First-principles data

hybrid DFT (HSE06) predicts that N on Si's site in zinc-blende SiGe (F-43m) (an ordered alloy, charge 0, spin 1/2, about Td symmetry, nucleus: Ge with 4 Si at 2.40 Å, 5.71 Å from the atom with the most spin, mean of 12 alike) (remark: the isotropic part lacks core polarization) has an isotropic ⁷³Ge hyperfine coupling a of -1.37 MHz and an axial ⁷³Ge hyperfine coupling b (A∥ = a + 2b) of -0.01 MHz. PBEsol on HSE06 geometries gives a monovacancy adjacent to a F interstitial defect (V_{Ge}–F_{i}) in Ge (at the measured lattice, charge -2, spin 1/2, about C1 symmetry, nucleus: Ge with 4 Ge at 2.45 to 2.46 Å, 2.46 Å from the atom with the most spin) (remark: probably depends on the cell's size; sensitive to the k-mesh; the isotropic part lacks core polarization) an isotropic ⁷³Ge hyperfine coupling a of -11.0 MHz and an axial ⁷³Ge hyperfine coupling b (A∥ = a + 2b) of -1.34 MHz.